Calculated properties

Neutral antisite W on the Nb sublattice (site 2 of 3) in tetragonal Nb-W compound Nb₅W₃ (P4/mmm, No. 123) (32 atoms per supercell) was studied in r²SCAN, where its electronic DOS in a window of about ±0.4 eV centered on the Fermi energy equals 0.853 states/eV per atom.
A neutral P vacancy (9-fold site) in Sc3Ni4P4 (C2/m) (33-atom cell, from the pure elements) was studied in MACE-MPA-0 (machine-learned potential), where its defect formation enthalpy ΔHf equals 2.54 eV.
Within DFT-LDA, Mo replacing Cu in orthorhombic barium copper oxide (Ba₂CuO₃) (Immm, No. 71) (1 out of 5) (remark: doubtful: it includes the strain energy of another functional's geometry) is found to have a ΔE_sub of -1.60 eV.
Within SCAN, rhombohedral Mg-Cu-Sn compound MgCu₉Sn₂ (R3̄m, No. 166) is found to have an electronic DOS in a window of about ±0.4 eV centered on the Fermi energy of 0.328 states/eV per atom.
A neutral Sn-site vacancy (12-fold site) in tetragonal La-Rh-Sn compound LaRhSn₅ (P4/mmm, No. 123) (28 atoms per supercell) was studied in HSE, where its electronic DOS in a window of about ±0.4 eV centered on the Fermi energy equals 0.387 states/eV per atom.
A sheet of PtTa2S2Se4 (C2/m) (2 layers) was studied in r²SCAN+D3(BJ) (remark: doubtful), where its workfunction equals 5.25 eV.
The (0001) surface of InSnI3 (R-3) (7.8 Å film) was studied in HSE, where its surface energy γ equals 0.07 J/m2.
A neutral Mg-site vacancy (site 2 of 2) in rhombohedral magnesium tantalum titanium nitride (Mg₄Ta₃TiN₈) (R3̄m, No. 166) (vs. pure elements, 32 atoms/cell) was studied in MS1 (remark: doubtful: it includes the strain energy of another functional's geometry), where its defect formation enthalpy ΔHf equals 2.04 eV.
Hg substituting for Au in AuCuIn2Te4 (I-42m) (1 in 5) was studied in r²SCAN, where its a-axis length equals 6.388 Å, its c equals 12.64 Å, its mean distance between the dopant and its 4 nearest neighbours equals 2.859 Å and its lattice volume change on a per-atom basis equals 1.322 %.
Within HSE03, neutral antisite Ni on the Mo sublattice in orthorhombic molybdenum nickel boride (MoNiB₂) (Pnma, No. 62) (32 atoms per supercell) is found to have an electronic DOS in a window of about ±0.4 eV centered on the Fermi energy of 0.256 states/eV per atom.
A neutral P vacancy in RbKAgP (P21/m) (32-atom cell) was studied in DD-RSH-CAM (remark: doubtful), where its total spin moment ms of the cell equals 1 μB.
Within r²SCAN-L, YScZn6 (P4/mmm) is found to have an electronic DOS in a window of about ±0.4 eV centered on the Fermi energy of 0.299 states/eV per atom.